| crystal | space group | theory | calculated electronic band gap [eV] |
|---|---|---|---|
| Y3O2 | R-3m | r²SCAN+rVV10 | 0.00 |